Calculations on the tetragonal ordered Sc0.5Al0.5N(110) surface [P4/mmm, #123] (film thickness 4.3 Å) with DFT (LDA) yield an E_vac − E_VBM of 3.8 eV. Calculations on the hexagonal MnPdGe(10-10) surface [P-62m, #189] (film thickness 16.0 Å) with DFT (r2SCAN) (remark: doubtful: it includes the strain energy of another functional's geometry) yield a surface energy γ of 1.3 J m-2.